Computed values

H2TaNbO6 (R3, rhombohedral); DFT (PBEsol); harmonic average of the effective mass of holes over crystal directions: 1.028 m₀